{"compound": "ThPa2Te9", "space_group": "P21/c", "method": "optB86b-vdW", "density ρ [g/cm^3]": 7.57, "energy relative to competing phases [meV atom⁻¹]": 1, "electronic DOS g(EF) [per eV per atom]": 0.26}
{"compound": "Mg3KSbTe2", "space_group": "P6_3/mmc, No. 194", "method": "DFT (r2SCAN)", "density ρ [g/cm^3]": 3.49, "energy relative to competing phases [meV atom⁻¹]": 10, "cohesion energy [eV atom⁻¹]": 2.79}
{"compound": "YLi3Sb2", "space_group": "P-3m1, No. 164", "method": "r2SCAN+rVV10", "density ρ [g/cm^3]": 4.64, "energy relative to competing phases [meV atom⁻¹]": -19, "cohesion energy [eV atom⁻¹]": 3.44, "electronic DOS g(EF) [per eV per atom]": 0.01}
{"compound": "MoGa2", "space_group": "Cmcm", "method": "hybrid DFT (HSE06)", "density ρ [g/cm^3]": 8.66, "energy relative to competing phases [meV atom⁻¹]": 1}